At the HSE06 level, a $\mathrm{N_{i}}$ center in zincblende gallium arsenide [F$\bar{4}$3m, cubic] (charge 0, spin 1/2, about C2v symmetry, nucleus: As with 4 Ga at 2.43 to 2.46 Å, 3.67 Å from the atom with the most spin, mean of 4 alike) shows an arsenic-75 quadrupolar coupling constant C$_Q$ of 14.5 MHz, a quadrupole asymmetry parameter of 0.81, a net unpaired spin inside the atomic Voronoi polyhedron of 0.021 electrons, a local s-channel spin population (PAW-sphere projection) of 0.002 electrons, a PAW-sphere p spin population of the atom of 0.010 electrons and an atomic d spin population ρ$_d$ (PAW sphere) of 0.001 electrons.